r2SCAN on r2SCAN+rVV10 geometries run on amorphous SiO2 surface at a coverage of 4.1 OH per nm², C atom (in a molecule with no bond to the surface; bonded to N and 3 C; one of 2 alike) of intact adsorbed SiH2(NHtBu)2, at a coverage of 0.69/nm² (remark: one small patch, and a learned potential made the glass; the surface is metastable, as it has a lower form) finished: atoms-in-molecules (AIM) charge on C in the ground state = 0.42 e, C Bader charge (core-hole state, incl. hole charge) = -0.71 e, adsorbate's uptake of Bader electrons in response to core ionisation (overstates the charge transfer) = 0.06, peak-to-peak variation of the initial-state carbon 1s shift among like atoms = 0.21 eV
r2SCAN on r2SCAN+rVV10 geometries run on HfO2(-111) (monoclinic, hydroxylated, 2.3 terminal OH nm⁻² + 2.3 bridging OH nm⁻²), C atom (bonded to O and 2 C, and to O of the surface) of intact adsorbed acetone, at a coverage of 0.76/nm² (remark: a bond of the surface opens) finished: atoms-in-molecules (AIM) charge on C in the ground state = 1.04 e, C Bader charge (core-hole state, incl. hole charge) = -0.08 e, adsorbate's uptake of Bader electrons in response to core ionisation (overstates the charge transfer) = 0.53
r2SCAN on r2SCAN+rVV10 geometries run on pristine Ru(0001), C atom (in C4H10AlO; bonded to 3 H and Al) of reacted AlMe2(OiPr) (split into C4H10AlO (on Ru) and CH3 (on Ru)), at a coverage of 0.99/nm² (remark: other products may be lower) finished: atoms-in-molecules (AIM) charge on C in the ground state = -0.73 e, C Bader charge (core-hole state, incl. hole charge) = -1.36 e, adsorbate's uptake of Bader electrons in response to core ionisation (overstates the charge transfer) = 0.64